crystal	symmetry	case	lab value	theory	remark	defect formation energy [eV]
In4AlP3As2	Cm	neutral P vacancy (next to 4 In), 30-atom cell, from the pure elements	-	PET-OMat-S (machine-learned potential)	-	2.06
alpha-tin	-	neutral vacancy, relative to the pure elements, supercell of 32 atoms	Sn (β, I41/amd): vacancy formation energy 0.51 eV	GFN1-xTB (tight binding)	-	1.34
LuAl3O6	R3	neutral Al vacancy (site 1 of 3), 40-atom cell, from the pure elements	-	PBE	-	10.35
WC-type niobium nitride	-	neutral boron in an interstitial position, 36-site supercell, μ_Nb at the Nb-rich limit	-	SevenNet-0 (machine-learned potential)	-	1.68
Pb3ZrTi2O9	Cmm2	neutral Ti vacancy, 30-atom cell, from the pure elements	-	vdW-DF	doubtful: it includes the strain energy of another functional's geometry	12.69
NaAlGe	P4/nmm	neutral Ge-on-Al antisite, 24-atom cell, from the pure elements	-	PBEsol	doubtful: it includes the strain energy of another functional's geometry	0.54
MnPd2	Pnma	neutral Mn-on-Pd antisite (site 1 of 2), 24-atom cell, Mn-rich	-	r2SCAN	-	-0.45
InGaAlAs3	P1	neutral Al-on-Ga antisite (site 2 of 2), 24-atom cell, from the pure elements	-	revPBE	doubtful: it includes the strain energy of another functional's geometry	-0.30
BiSb3Se3Te3	P1, triclinic	neutral antimony antisite on the tellurium site (next to 3 Sb), relative to the pure elements, supercell of 30 atoms	-	r2SCAN	doubtful: it includes the strain energy of another functional's geometry	0.78
InGa2Al3As6	Pm, monoclinic	neutral arsenic monovacancy (site 5 of 6), relative to the pure elements, supercell of 24 atoms	-	PBEsol	doubtful	2.42
niningerite (magnesium sulfide)	-	neutral sulfur monovacancy, 32-site supercell, μ_Mg at the Mg-rich limit	-	PBEsol	-	1.26
TlSe-type thallium indium diselenide	-	neutral thallium antisite on the indium site, relative to the pure elements, supercell of 32 atoms	-	r2SCAN	doubtful: it includes the strain energy of another functional's geometry	1.24
S phase (MgCuAl2)	-	neutral magnesium antisite on the copper site, relative to the pure elements, supercell of 32 atoms	-	r²SCAN+rVV10	doubtful: it includes the strain energy of another functional's geometry	1.94
chalcopyrite AgInSe2	I-42d	neutral In vacancy, 32-atom cell, from the pure elements	-	PBE	-	3.38
C15 Laves phase TaV2	-	neutral vanadium monovacancy, 24-site supercell, μ_Ta at the Ta-rich limit	-	r²SCAN+SOC	doubtful: it includes the strain energy of another functional's geometry	2.69
Y2RhZn	P4/mmm	neutral Rh-on-Zn antisite, 32-atom cell, from the pure elements	-	SevenNet-0 (machine-learned potential)	-	-0.84